DFT results

| Compound | Symmetry | Case | Functional | Result |
|---|---|---|---|---|
| CuSc₂AlO₅ | P3m1 | - | r2SCAN+rVV10 | median energy of the optical transitions 7.282 eV |
| RbLiGeF₆ | P312 | +3% biaxial strain parallel to (11-20) | HSE06+BSE | median energy of the optical transitions 13.80 eV |
| CH4 | I-43m | - | HSE06+BSE | median energy of the optical transitions 9.729 eV |
| Ba2BiTaO6 | C2/m | +0.75% uniaxial strain along [001] | TASK | median energy of the optical transitions 8.242 eV |
| PbBPO₅ (lead borophosphate) | P3₁21 | - | r2SCAN meta-GGA | median energy of the optical transitions 10.34 eV |
| AlVO₄ (aluminium vanadate) | I4₁/amd | using the ScVO₄ cell parameters | DFT (PBEsol) | median energy of the optical transitions 5.521 eV |
| Al2SSeTe | P1 | - | r2SCAN50 | median energy of the optical transitions 8.880 eV |
| PbMg₂Cl₆ | P-31m | sheared by +3.38% between the [1-100] and [11-20] axes | r2SCAN meta-GGA | median energy of the optical transitions 9.754 eV; energy relative to the unstrained cell 1.567 meV/atom; shear stress 0.595 GPa |